{"compound": "InAl3N3Sb", "space_group": "P3m1", "method": "HSE06 hybrid DFT", "density of states within about 0.2 eV of the Fermi energy [states/eV per atom]": 0.117}
{"compound": "LaCoO3", "space_group": "R-3c", "system": "+0.5% biaxial strain in the (0001) plane", "method": "DFT (PBEsol)", "density of states within about 0.2 eV of the Fermi energy [states/eV per atom]": 0.502, "E_strained − E_unstrained [meV/atom]": 0.458, "mean in-plane normal stress in the tension-positive convention [GPa]": 1.684}
{"compound": "tetragonal Sc2Bi2TeSe", "space_group": "P4mm", "method": "DFT (PBEsol)", "density of states within about 0.2 eV of the Fermi energy [states/eV per atom]": 0.161}
{"compound": "orthorhombic CaAu5Ga2", "space_group": "Immm", "method": "r2SCAN meta-GGA", "density of states within about 0.2 eV of the Fermi energy [states/eV per atom]": 0.360}
{"compound": "hexagonal CaRh3Ge2", "space_group": "P6/mmm", "system": "-3% strain along [0001], no Poisson relaxation", "method": "rSCAN", "remark": "doubtful: the k-mesh, or the interpolation on it, may be too coarse", "density of states within about 0.2 eV of the Fermi energy [states/eV per atom]": 0.285}
{"compound": "orthorhombic HfMoWN3", "space_group": "Imm2", "method": "r2SCAN+SOC", "density of states within about 0.2 eV of the Fermi energy [states/eV per atom]": 0.497}
{"compound": "L12 TiPd3", "system": "biaxial ε_∥ = +2.4%, (111) plane", "method": "mBEEF", "remark": "doubtful: the average over energy may be far from the value at the Fermi level itself, and can even change the other way", "density of states within about 0.2 eV of the Fermi energy [states/eV per atom]": 0.438, "⟨v_F⟩ [10⁵ m/s]": 2.417}
{"compound": "monoclinic ZrTiPd2Si4", "space_group": "Pm", "system": "biaxial ε_∥ = -1.5%, (001) plane", "method": "r2SCAN meta-GGA", "density of states within about 0.2 eV of the Fermi energy [states/eV per atom]": 0.396, "E_strained − E_unstrained [meV/atom]": 4.067, "mean in-plane normal stress in the tension-positive convention [GPa]": -2.757}
{"compound": "tetragonal HfRh4Ag2Si", "space_group": "P4/mmm", "method": "rMS-RPBEl", "density of states within about 0.2 eV of the Fermi energy [states/eV per atom]": 0.561}
{"compound": "Sr3Al2Cd4", "space_group": "C2/m", "method": "BEEF-vdW", "density of states within about 0.2 eV of the Fermi energy [states/eV per atom]": 0.508}
{"compound": "monoclinic Y2Ag6Al", "space_group": "C2/m", "method": "SG4", "density of states within about 0.2 eV of the Fermi energy [states/eV per atom]": 0.468}
{"compound": "tetragonal Al2O", "space_group": "I41/amd", "method": "OFR2", "density of states within about 0.2 eV of the Fermi energy [states/eV per atom]": 0.041}
{"compound": "rhombohedral Zr5Si4", "space_group": "R-3m", "method": "WC", "density of states within about 0.2 eV of the Fermi energy [states/eV per atom]": 0.353}
{"compound": "δ-AuSn", "space_group": "P63/mmc", "system": "+2% biaxial strain in the (0001) plane, other dimensions held", "method": "HSE06 hybrid DFT", "density of states within about 0.2 eV of the Fermi energy [states/eV per atom]": 0.298, "⟨v_F⟩ [10⁵ m/s]": 13.05, "E_strained − E_unstrained [meV/atom]": 10.21, "mean in-plane normal stress in the tension-positive convention [GPa]": 3.423}
{"compound": "U2NiZnSn2", "space_group": "P-6m2", "system": "+2% biaxial strain in the (0001) plane", "method": "vdW-DF-cx", "density of states within about 0.2 eV of the Fermi energy [states/eV per atom]": 1.343, "spin polarization P close to the Fermi level [%]": 27.32, "largest atomic spin magnetic moment [μB]": 2.414}
{"compound": "monoclinic Sc2Cr2CSi2", "space_group": "C2/m", "system": "16 GPa", "method": "r2SCAN meta-GGA", "density of states within about 0.2 eV of the Fermi energy [states/eV per atom]": 0.312}